Computed values

B3LYP gives K4PtNiH4 (potassium platinum nickel hydride) (#123) a theoretical band gap of 1.24 eV.

vdW-DF-C09 gives HfZrNbN$_{3}$ (Imm2) (constrained to the HfTiNbN$_{3}$ lattice) a theoretical band gap of 0.00 eV.

HSE06@PBE predicts that rutile HfO$_{2}$ (initial structure: Imma) has a theoretical band gap of 5.82 eV. Experiment gives HfO2 (phase not stated) a band gap of 5.68 eV.

vdW-DF-cx gives YSc$_{3}$Al$_{3}$N$_{7}$ (R3m) (+3.6% biaxial strain parallel to (0001), zero out-of-plane strain) a theoretical band gap of 0.35 eV.

DFT-r2SCAN gives Li4CaMgSi2 (R3m) (-1% biaxial strain in the (0001) plane) a theoretical band gap of 0.00 eV.

vdW-DF-cx gives BaMnPbAs (Imm2) a theoretical band gap of 0.00 eV.

DFT-r2SCAN predicts that MgHg$_{2}$SeTe$_{2}$ (P3m1) (shear strain of +1.5% between the [0001] and [11$\bar{2}$0] directions) has a theoretical band gap of 0.00 eV.

HSE06@PBE gives SrCaZr$_{2}$O$_{6}$ (I$\bar{4}$2m) a theoretical band gap of 5.69 eV.